compound & space group & case & method & result \\
\hline
CsHf$_3$Bi$_4$Sb & P3m1 & - & Ziman's formula (on r2SCAN's electron-phonon coupling, with PBEsol's spin-orbit correction) & relative increase in electron-phonon resistivity with temperature at room temperature in r²SCAN (spin-orbit correction included, if any) 0.341 % per K \\
Ge$_3$O$_3$N$_2$ & Cmc2$_1$ & - & r²SCAN & crystallographic density D$_x$ 4.42 g/cc; energy relative to competing phases 67 meV atom⁻¹; energy of cohesion 4.74 eV per atom \\
BiSn$_4$PTe$_4$ & Pnma & - & r²SCAN & bulk elastic modulus 21 GPa \\
Tl$_5$Fe$_8$Te$_{10}$ & I4/m & double counting: fixed, bands: r2scan, kelvin: 600 & r2SCAN+DMFT at 600 K with a fixed double counting & change in resistivity ρ on lowering the assumed scattering rate from Γ to Γ/10 0.00 %; DMFT power factor in the paramagnetic state at 600 K 2.9 μW/(cm K²); κ$_e$(600 K) from paramagnetic DMFT 2.6 W/m-K \\
ErScNb$_2$Ru$_4$(113) slab & P4/mmm & - & r²SCAN & surface energy per unit area 2.35 J m-2 \\
CaBe$_2$As$_2$ & P$\bar{3}$m1 & - & r²SCAN & calculated VBM–CBM gap 0.97 eV \\
chalcopyrite copper gallium telluride(101) slab & - & - & r2SCAN+rVV10 & surface energy per unit area 0.57 J m-2 \\
Ti$_2$Mo$_2$N$_3$(001) slab & I4/mmm & - & r²SCAN & surface energy per unit area 1.81 J m-2 \\